Simulation summary

- MoW3Pt2Mg2S16 in Cmm2, no. 35: r2SCAN+rVV10 bulk modulus 16 GPa
- VBO4 in P21/c, no. 14: DFT-r2SCAN bulk modulus 7 GPa
- HfSc3N4 in R-3m, no. 166: DFT-r2SCAN bulk modulus 227 GPa
- CuAt in F-43m, no. 216: r2SCAN+rVV10 bulk modulus 42 GPa
- Gd8RhTa7O30(O2) in C2: DFT-r2SCAN bulk modulus 157 GPa
- Ti3MnO8 in C2/m, no. 12: r2SCAN+U bulk modulus 123 GPa
- Mo3Ba4O10 in I4/mmm, no. 139: DFT-r2SCAN bulk modulus 151 GPa
- Cu2Pt19Ir3Si12 in P-42m, no. 111: DFT-r2SCAN bulk modulus 228 GPa
- Co2TiScSi2 in P21/c, no. 14: DFT-r2SCAN bulk modulus 146 GPa
- Mn2Co5Ir13 in Cm: DFT-r2SCAN bulk modulus 284 GPa
- PdTlO2 in Imma, no. 74: DFT-PBEsol bulk modulus 101 GPa
- ZnV4Si7 in C2/c, no. 15: DFT-r2SCAN bulk modulus 178 GPa
- Rb7SrCe3GdS12 in P2: r2SCAN+rVV10 bulk modulus 39 GPa
- Zr3CsSe6 in C2/m, no. 12: DFT-r2SCAN bulk modulus 24 GPa
- SrYSc2Si2S2 in Pmmn: DFT-r2SCAN bulk modulus 84 GPa
- Mn5Sc3Ti4O16 in P2: DFT-r2SCAN bulk modulus 162 GPa